DFT results

| Crystal | Space group | experimental value | Theory | Calculated band gap [eV] |
|---|---|---|---|---|
| BiTeI | P63mc | BiTeI (P3m1): optical gap = 0.45 eV (295 K, indirect edge, includes energy of participating phonon, absorption edge) | hybrid DFT (HSE06) | 1.7 |
| TiO2 | C2/m | TiO2 (phase not stated): band gap = 3.0 eV (bulk) | r²SCANh | 4.3 |
| CaPb2F6 | P-62m | - | hybrid DFT (HSE06) | 4.2 |
| Ra3BiO3Br3 | Pnma | - | hybrid DFT (HSE06) | 5.0 |